Crystal & System & Method & Remark & Orders of magnitude by which uptake on Mo(110) is faster than on ZrO$_2$ at 250 °C & Orders of magnitude by which uptake on Mo(110) is faster than on ZrO$_2$ at 400 °C & Orders of magnitude by which uptake on Mo(110) is faster than on ZrO$_2$ at 550 °C \\
\hline
clean Mo(110) versus hydroxylated monoclinic ZrO$_2$(-111) with bridging OH at 4.5 per nm² & initial uptake of MoO2Cl2 after the inhibitor 3-hexyne (100 Pa; a full layer wherever it stays), precursor at 10 Pa & transition-state theory on r²SCAN+rVV10 (no better than guessing on published processes) & this method missed its lab check on sticking probabilities; first steps on ideal surfaces, not a film's selectivity; this approach missed its lab check on selectivity; uptake on Mo(110) is rough; uptake on ZrO2 is rough & -3.2 & -3.5 & -3.7 \\